Computed values

Calculations on an O atom (bonded to 4 In; 2.89 Å from the defect) at an O vacancy (charge +2; the missing O was bonded to 3 In; nearest metals In at 2.2 Å, In at 2.4 Å, In at 2.7 Å, Zn at 2.9 Å and In at 3.4 Å) in In-Zn-O in the amorphous phase (In:Zn at. ratio 5:1) with r²SCAN (remark: not checked against measurements; a learned potential made the glass; without the cell's charged background, about 0.2 eV higher per unit of positive charge; with the core hole its sign may differ) yield an initial-state ΔBE(O 1s) vs. the O mean in the defect-free film of 0.42 eV and a change in the atom's initial-state O 1s binding energy on introducing the defect of -0.06 eV.
With r²SCAN, we obtain for an O atom (bonded to 1 In, 2 Ga and 1 Zn; 2.62 Å from the defect) at interstitial H (charge -1; as H on metal; nearest metals Ga at 1.6 Å, In at 2.6 Å, Ga at 2.7 Å, Zn at 2.7 Å and Ga at 2.8 Å) in a-InGaZnO (In:Ga:Zn = 2:1:1) (remark: not checked against measurements; a learned potential made the glass; usually not the lowest form at this charge; without the cell's charged background, about 0.2 eV higher per unit of positive charge; with the core hole its sign may differ) an initial-state ΔBE(O 1s) vs. the O mean in the defect-free film of -0.17 eV and a change in the atom's initial-state O 1s binding energy on introducing the defect of -0.31 eV.
With r²SCAN, we obtain for an O atom (bonded to 1 Ga and 3 Zn; 3.58 Å from the defect) at an O vacancy (charge +2; the missing O was bonded to 1 Ga and 3 Zn; nearest metals Zn at 2.0 Å, Zn at 2.4 Å, Zn at 2.6 Å, Ga at 2.6 Å and Zn at 3.0 Å) in Ga-Zn-O in the amorphous phase (Ga:Zn at. ratio 1:5) (remark: not checked against measurements; a learned potential made the glass; without the cell's charged background, about 0.2 eV higher per unit of positive charge; with the core hole its sign may differ) an initial-state ΔBE(O 1s) vs. the O mean in the defect-free film of 0.56 eV and a change in the atom's initial-state O 1s binding energy on introducing the defect of 0.44 eV.
With r²SCAN, we obtain for an O atom (bonded to 3 Ga and 1 Zn; 2.60 Å from the defect) at an O vacancy holding two H (charge +2; as one H on metal and a hydroxyl; the missing O was bonded to 1 In, 1 Ga and 1 Zn; nearest metals Ga at 2.0 Å, In at 2.2 Å, Zn at 2.2 Å, Ga at 3.2 Å and Ga at 3.8 Å) in a-InGaZnO (In:Ga:Zn = 1:4:1) (remark: not checked against measurements; a learned potential made the glass; without the cell's charged background, about 0.2 eV higher per unit of positive charge; with the core hole its sign may differ) an initial-state ΔBE(O 1s) vs. the O mean in the defect-free film of 0.65 eV and a change in the atom's initial-state O 1s binding energy on introducing the defect of 0.41 eV.